Computed values

PBEsol predicts that the (110) face of D03 triiron silicide (3.9 Å thick film) has a surface formation energy of 2.56 J/m2.

rigid-ion Morse (force field) gives the (001) face of rutile tin dioxide (space group P42/mnm) (6.4 Å thick film) a surface formation energy of 2.42 J/m2.

PBEsol gives the (100) face of HfZrTi2N4 (space group I4/mmm) (11.0 Å thick film) a surface formation energy of 1.50 J/m2.

PBE predicts that the (11-20) face of Ta2Nb2CN3 (space group P3m1) (4.5 Å thick film) has a surface formation energy of 2.89 J/m2.